Simulation summary

According to r²SCAN+rVV10, hexagonal K₆CoSe₄ (space group P6₃mc) (remark: without LO-TO splitting) has a top zone-centre optical mode of 203 cm⁻¹.

At the HSE06 with spin–orbit coupling level, holes in orthorhombic Ba₃SrO₄ (space group Cmmm) shows a thermopower at 600 K for a doping level of 1e+18 cm⁻³ of 705 uV/K, a thermopower at 600 K for a doping level of 1e+19 cm⁻³ of 508 uV/K, a thermopower at 600 K for a doping level of 1e+20 cm⁻³ of 315 uV/K and a thermopower at 600 K for a doping level of 1e+21 cm⁻³ of 154 uV/K.

At the r²SCAN with spin–orbit coupling level, holes in monoclinic HZO (space group P2₁/c) shows a maximum PF/τ at 300 K of 5.8 ×10¹⁰ W/(m K² s), a maximum PF/τ at 600 K of 16 ×10¹⁰ W/(m K² s) and a maximum PF/τ at 900 K of 28 ×10¹⁰ W/(m K² s).

According to r2SCAN meta-GGA, TiAuIn (space group F-43m) (remark: signs depend on the cell's orientation) has an ionic part of the EO coefficient r41 of -0.61 pm/V.